compound  system  method  remark  integrated IR absorption intensity per cell, polarised along the surface normal [km/mol]
α-cristobalite SiO2(101) with 4.9 single silanols per nm²  band of the Si-O stretch of OH bonded to Hf and Si (one mode per cell) at the reacting site after the step O-HfCl3* + O → O-HfOCl2* + Cl (earlier: HfCl4 binds at O-H and loses Cl as HCl), 1.6 nm² cell  rev-vdW-DF2  not checked against measurements; the product may have lower forms  47